First-principles data

We ran RPBE//rev-vdW-DF2 on the elementary step CH3CH2I* → C2H5* + I* on the Ru(0001) surface precovered by 3.1 Me-amd nm⁻² (1.59 nm² cell, Me-amd: N,N'-dimethylacetamidinate) (remark: any barrier to entering the layer is left out) and found that its energy of the transition state relative to the gas-phase reactant is 1.87 eV.
We ran r²SCAN ΔSCF on a W atom (bonded to 1 H at 1.86 Å and 10 W at 2.66 to 3.23 Å; bonded to the added H; 2.1 Å into the electrode from the electrode's outer plane) at interstitial H (3.3 Å into the electrode from the electrode's outer plane) in a stack of monoclinic HfO2(010) sandwiched between W(110) electrodes with 5.6 additional O atoms/nm² (remark: atoms' shifts narrowly missed their lab check; one small model of the interface) and found that its core-level W 4f7/2 binding energy (from the Fermi level, calibrated to one measured line) is 31.24 eV and its core-level W 4f binding-energy shift (relative to the mean line inside the electrode without the defect) is 0.14 eV.